Q: What does r²SCAN give for Ni5SnSi (P4/mmm, #123)?
A: The R at λ = 450 nm is 51 %, the R at λ = 550 nm is 58 %, the R at λ = 633 nm is 65 % and the R at λ = 650 nm is 66 %.

Q: What does r²SCAN give for ScMg2Sn2 (Cmcm)?
A: The R at λ = 450 nm is 65 %, the R at λ = 550 nm is 66 %, the R at λ = 633 nm is 66 % and the R at λ = 650 nm is 65 %.

Task: estimate the r²SCAN result for BaCa3Rh (Imm2, #44).
Answer: R at λ = 450 nm 46 %, R at λ = 550 nm 49 %, R at λ = 633 nm 51 % and R at λ = 650 nm 52 %

Task: estimate the r²SCAN result for Hf2Nb3P2 (C2/m, #12).
Answer: R at λ = 450 nm 51 %, R at λ = 550 nm 51 %, R at λ = 633 nm 54 % and R at λ = 650 nm 53 %

Task: estimate the r²SCAN result for BaPt2As2 (P21/m, #11).
Answer: R at λ = 450 nm 32 %, R at λ = 550 nm 42 %, R at λ = 633 nm 49 % and R at λ = 650 nm 51 %

Task: estimate the r²SCAN result for La2Zn3GaAl4 (P-4m2, #115).
Answer: R at λ = 450 nm 60 %, R at λ = 550 nm 58 %, R at λ = 633 nm 59 % and R at λ = 650 nm 59 %

Q: What does r²SCAN give for Ca3AuSn3Ge2 (P-62m, #189)?
A: The R at λ = 450 nm is 57 %, the R at λ = 550 nm is 56 %, the R at λ = 633 nm is 56 % and the R at λ = 650 nm is 56 %.

Task: estimate the r²SCAN result for Co2CuSi2 (P4/mbm, #127).
Answer: R at λ = 450 nm 43 %, R at λ = 550 nm 47 %, R at λ = 633 nm 47 % and R at λ = 650 nm 47 %

Q: What does r2SCAN+rVV10 give for SnGe2Te3 (Immm, #71)?
A: The R at λ = 450 nm is 80 %, the R at λ = 550 nm is 75 %, the R at λ = 633 nm is 79 % and the R at λ = 650 nm is 80 %.

Task: estimate the r2SCAN+rVV10 result for AsTe3 (Cmmm).
Answer: R at λ = 450 nm 94 %, R at λ = 550 nm 95 %, R at λ = 633 nm 95 % and R at λ = 650 nm 95 %

Q: What does r²SCAN give for ScTi3Ru4 (Pmmm, #47)?
A: The R at λ = 450 nm is 59 %, the R at λ = 550 nm is 58 %, the R at λ = 633 nm is 59 % and the R at λ = 650 nm is 59 %.

Q: What does r²SCAN give for Mg4Zn (I4/m)?
A: The R at λ = 450 nm is 90 %, the R at λ = 550 nm is 90 %, the R at λ = 633 nm is 90 % and the R at λ = 650 nm is 90 %.